First-principles data

With DFT (r2SCAN), we obtain for an O atom (bonded to 3 In and 1 Ga; 3.32 Å from the defect) at an O vacancy holding one H (charge +1; as H on metal; the missing O was bonded to 4 In; nearest metals In at 2.2 Å, In at 2.3 Å, In at 2.5 Å, In at 2.5 Å and Ga at 3.5 Å) in amorphous InGaZnO4 with a low mass density of 5.53 g cm⁻³ (remark: not checked against measurements; a learned potential made the glass; without the cell's charged background, about 0.2 eV higher per unit of positive charge; with the core hole its sign may differ) an initial-state ΔBE(O 1s) vs. the O mean in the defect-free film of 0.73 eV and an initial-state O 1s core-level shift (CLS) from the same atom's binding energy in the pristine structure of 0.11 eV.